Computed values

Formula; Symmetry; System; Functional; Result
SrRuZnP; P4/nmm; -; vdW-DF2; density of states within about 0.2 eV of the Fermi level 0.451 states/eV per atom
Sn3S5Se; P31m; nanosheet, 2 layers; LDA; calculated band gap 1.2 eV
CaZnAsH; R-3m; neutral antisite As on the Zn sublattice, 56-atom cell, from the pure elements; PBEsol; formation energy 2.0 eV
uranium monoantimonide; Fm-3m; neutral antisite U on the Sb sublattice, 32-atom cell; PBEsol; "mean outward shift of the defect site's first shell of neighbours -0.491 Å; largest shift of a host atom 0.491 Å"
Mn2Fe2Ni3; R3m; -; r2SCAN; "lattice constant a 2.606 Å; lattice constant c 42.86 Å"
Ti2CrRh; P4/mmm; -; HSE12; calculated band gap 0.0 eV
iron(III) arsenate; C2; Sn at the Fe position, 1 in 4; HSE06; "calculated widest gap near the Fermi level 1.941 eV; calculated gap between filled and empty levels 0.241 eV; net spin moment of the cell 6 μB; largest spin moment on one atom 4.177 μB"
Hf2ZrTiN4; R-3m; -; PET-MAD-S 1.6 (machine-learned potential); formation energy -1.9 eV per atom